First-principles data

crystal & symmetry & method & computed smallest direct gap [eV] \\
\hline
HfSnGe$_2$O$_8$ & P2/m & DD-r²SCANH & 4.309 \\